Simulation summary

Calculations on the reaction [C5H6O2]H* + HfCpCl3 → [C5H6O2]Hf(C5H5)Cl2* + HCl (HfCpCl3 = trichloro(cyclopentadienyl)hafnium) at a full inhibitor layer of acetylacetone (enol) (bound by Hacac → C5H7O2* + ½ H2; 2.5 per nm²) on bare Ru(0001) slab (1.57 nm² cell) with rev-vdW-DF2//r2SCAN+rVV10 (remark: not checked against measurements) yield an overall energy change of reaction from isolated reactants to isolated products of 0.45 eV.